Computed values

compound	space group	system	functional	remark	result
cubic perovskite strontium ferrate(IV)	-	Ba$_{\mathrm{Sr}}$ defect, 1 out of 7	DFT (r2SCAN)	-	density of states within about 0.4 eV of the Fermi level 0.161 states/eV per atom; spin polarisation near the Fermi level 16.33 %; net spin moment of the cell 27.59 μB; largest spin moment on one atom 3.361 μB
WGe$_2$ (tungsten digermanide)	I4/mmm, #139	Bi$_{\mathrm{W}}$ defect, 1 out of 9	hybrid DFT (HSE06)	-	density of states within about 0.4 eV of the Fermi level 0.237 states/eV per atom
Ba2CuGa7	Cmm2	In substituting for Ga (site 2 of 5), 1 in 21	AM05	doubtful	density of states within about 0.4 eV of the Fermi level 0.347 states/eV per atom
La$_6$Al$_2$O	Fm$\bar{3}$m, #225	neutral Al$_{\mathrm{La}}$ defect, 36 atoms per supercell	DFT (r2SCAN)	-	density of states within about 0.4 eV of the Fermi level 0.932 states/eV per atom
Mn$_8$Si	I4/mmm, #139	neutral Si$_{\mathrm{Mn}}$ defect (next to 11 Mn and 1 Si), 27 atoms per supercell	DFT (PBEsol)	doubtful: two programs disagree under PBEsol	density of states within about 0.4 eV of the Fermi level 1.165 states/eV per atom; net spin moment of the cell 1.835 μB
2Ha-tantalum(IV) selenide	-	Al$_{\mathrm{Ta}}$ defect, 1 out of 8	r2SCAN+D3(BJ)	doubtful: the cells may differ in a second way, such as a distortion that only some of them made, so their differences needn't come from the stated change	density of states within about 0.4 eV of the Fermi level 0.465 states/eV per atom
T′-lanthanum copper oxide	-	P$_{\mathrm{O}}$ defect (4-fold site), 1 out of 20	hybrid DFT (HSE06)	-	density of states within about 0.4 eV of the Fermi level 0.012 states/eV per atom
CsCl-type PdIn	-	Ca$_{\mathrm{Pd}}$ defect, 1 out of 16	hybrid DFT (HSE06)	-	density of states within about 0.4 eV of the Fermi level 0.299 states/eV per atom
Ag2In	Pnma	-	rev-vdW-DF2	-	density of states within about 0.4 eV of the Fermi level 0.291 states/eV per atom
Ba$_4$PtAg$_2$	P$\bar{1}$, #2	neutral Ag$_{\mathrm{Pt}}$ defect, 35 atoms per supercell	hybrid DFT (HSE06)	-	density of states within about 0.4 eV of the Fermi level 0.542 states/eV per atom
In$_3$NAsSb	Cm, #8	neutral Vac$_{\mathrm{In}}$ defect (site 1 of 3), 36 atoms per supercell	r2SCAN+D3(BJ)	-	density of states within about 0.4 eV of the Fermi level 0.139 states/eV per atom
NbPdGe	P-62m	neutral Nb-on-Pd antisite, 27-atom cell	optB88-vdW	-	density of states within about 0.4 eV of the Fermi level 0.654 states/eV per atom
Ti$_3$SiN$_2$	P6$_3$/mmc, #194	neutral Vac$_{\mathrm{Ti}}$ defect (3-fold site), 48 atoms per supercell	DFT (r2SCAN)	-	density of states within about 0.4 eV of the Fermi level 0.378 states/eV per atom
AgCuAl6	Fm-3m	neutral Al-on-Cu antisite, 32-atom cell	MS-PBEl	-	density of states within about 0.4 eV of the Fermi level 0.392 states/eV per atom
Mo$_3$B$_2$	P4/mbm, #127	-	hybrid DFT (HSE06)	-	density of states within about 0.4 eV of the Fermi level 0.392 states/eV per atom
D024 TiPt3	P63/mmc	-	optB88-vdW	-	density of states within about 0.4 eV of the Fermi level 0.608 states/eV per atom
ScHfN$_2$	P4/mmm, #123	Ti$_{\mathrm{Hf}}$ defect, 1 out of 8	DFT (PBEsol)	-	density of states within about 0.4 eV of the Fermi level 0.232 states/eV per atom
Y$_3$NiIn$_3$Si$_2$	P31m, #157	neutral Y$_{\mathrm{In}}$ defect, 27 atoms per supercell	DFT (LDA)	-	density of states within about 0.4 eV of the Fermi level 0.513 states/eV per atom
Ta$_3$CN$_2$	P$\bar{6}$m2, #187	Si$_{\mathrm{C}}$ defect, x_Si = 12.5%	hybrid DFT (HSE06)	-	density of states within about 0.4 eV of the Fermi level 0.323 states/eV per atom
Ta$_5$Ti$_2$C$_7$	R$\bar{3}$m, #166	Si$_{\mathrm{C}}$ defect (site 1 of 4), x_Si = 14.3%	TM	-	density of states within about 0.4 eV of the Fermi level 0.367 states/eV per atom
Pt5Pd2Zn	Pbam	Ag substituting for Pd, 1 in 8	DFT (LDA)	-	density of states within about 0.4 eV of the Fermi level 1.092 states/eV per atom
ScCoRhSn	Pmmm, #47	-	AM05	-	density of states within about 0.4 eV of the Fermi level 0.585 states/eV per atom; spin polarisation near the Fermi level 3.26 %; largest spin moment on one atom 0.761 μB
Ru$_2$Co$_3$Cu$_5$	P$\bar{6}$m2, #187	Pt$_{\mathrm{Ru}}$ defect, x_Pt = 25%	DFT (PBEsol)	-	density of states within about 0.4 eV of the Fermi level 0.811 states/eV per atom; spin polarisation near the Fermi level -19.22 %; largest spin moment on one atom 1.762 μB
TiNiAg	I4mm, #107	Al$_{\mathrm{Ni}}$ defect, 1 out of 9	hybrid DFT (HSE06)	-	density of states within about 0.4 eV of the Fermi level 0.323 states/eV per atom